Calculated properties

| Compound | Space group | Method | Mean distance from the Lu site to its 4 nearest neighbours [Å] |
|---|---|---|---|
| LuGaAl2O6 | Cm | PBEsol | 2.081 |